{"compound": "thermal Ru ALD on Ru(0001) using sequential pulses of (ethylbenzene)(1,3-butadiene)Ru(0), CH3CH2I and H2", "system": "doses: 10 Pa for 2 s then 100 Pa for 10 s then 100 Pa for 10 s, with 5 s purges, PhEt: ethylbenzene", "method": "a mean-field microkinetic model on rev-vdW-DF2 (worse than guessing on published processes)", "remark": "this model missed its lab check; the precursor already loosens a ligand as it lands; the model has no sink for the precursor's carbon, so any that stays limits growth; no growth of Ru, with solid C favoured; that may be false, as this functional puts deposition too far uphill", "net number of Ru atoms deposited per unit area per cycle at 100 °C [atoms/nm²]": 0.0066}